Task: estimate the HSEsol result for BeB2S4 (space group I-4).
Answer: calculated least direct gap 3.12 eV, density 2.75 g/cm³ and energy above competing phases -19 meV/atom

Task: estimate the DFT-HSE06 result for SrPbLa2Ga2O8 (space group P21, monoclinic).
Answer: calculated least direct gap 4.91 eV and calculated band gap with spin-orbit coupling 4.59 eV

Q: What does r2SCAN+rVV10 give for K6MnZrTiO4F8 (space group C2/m)?
A: The calculated least direct gap is 2.09 eV.

Task: estimate the HSEsol result for BeGe2Si3As2 (space group P-4m2, tetragonal).
Answer: calculated least direct gap 1.19 eV, density 4.08 g/cm³ and energy above competing phases 25 meV/atom

Task: estimate the DFT-HSE06 result for BiSc3Se6 (space group C2/m).
Answer: calculated least direct gap 2.53 eV, calculated band gap with spin-orbit coupling 1.56 eV and density 5.11 g/cm³

Q: What does DFT-HSE06 give for BeGaBO4 (space group I-4)?
A: The calculated least direct gap is 6.72 eV.

Q: What does DFT-HSE06 give for HfNS (space group P-3m1)?
A: The calculated least direct gap is 1.92 eV.

Q: What does DFT-HSE06 give for Na2LiTaNb2O6 (space group Cmcm, orthorhombic)?
A: The calculated least direct gap is 2.41 eV.

Q: What does DFT-HSE06 give for MgSnAs2 (space group P-4m2)?
A: The calculated least direct gap is 0.69 eV.

Q: What does DFT-HSE06 give for Be2AuAlO4 (space group P-3m1)?
A: The calculated least direct gap is 2.43 eV.

Task: estimate the DFT-HSE06 result for Zn(OH)2·H2O (space group Cc, monoclinic).
Answer: calculated least direct gap 5.42 eV

Q: What does r2SCAN+U give for Li2ZnTiO4 (space group I-42m, tetragonal)?
A: The calculated least direct gap is 4.88 eV.

Task: estimate the HSE06+D3 result for NaInBr2 (space group I41/amd, tetragonal).
Answer: calculated least direct gap 2.25 eV, calculated band gap with spin-orbit coupling 2.21 eV, density 4.05 g/cm³ and energy above competing phases 70 meV/atom

Task: estimate the rev-vdW-DF2 result for Sb2O2ClF (space group P-1, triclinic).
Answer: calculated least direct gap 3.25 eV

Task: estimate the DFT-HSE06 result for PtSeS (space group F-43m).
Answer: calculated least direct gap 1.83 eV

Task: estimate the DFT-HSE06 result for Rh5Ir3O12 (space group R3, rhombohedral).
Answer: calculated least direct gap 2.20 eV

Q: What does DFT-HSE06 give for ZnGa2SnN4 (space group I-42m, tetragonal)?
A: The calculated least direct gap is 1.94 eV, the calculated band gap with spin-orbit coupling is 1.93 eV, the density is 6.37 g/cm³ and the energy above competing phases is 39 meV/atom.

Task: estimate the DFT-HSE06 result for Ru3Sn4Sb3 (space group Im-3m).
Answer: calculated least direct gap 0.93 eV

Q: What does HSE06+D3 give for KCdInAs2 (space group Pnma, orthorhombic)?
A: The calculated least direct gap is 0.39 eV and the density is 5.21 g/cm³.

Q: What does DFT-HSE06 give for BaIn4Se7 (space group Pmn21, orthorhombic)?
A: The calculated least direct gap is 2.12 eV.

Task: estimate the DFT-HSE06 result for VS (space group P63/mmc, hexagonal).
Answer: calculated least direct gap 2.71 eV

Q: What does DFT-HSE06 give for Cs4Si4Te3Se7 (space group P213, cubic)?
A: The calculated least direct gap is 2.65 eV.

Task: estimate the DFT-HSE06 result for NaSr2SbS4 (space group Cm, monoclinic).
Answer: calculated least direct gap 1.98 eV

Q: What does DFT-HSE06 give for Li10Au3Zn4GaAl2As10 (space group C222, orthorhombic)?
A: The calculated least direct gap is 0.97 eV, the density is 5.62 g/cm³ and the energy above competing phases is 28 meV/atom.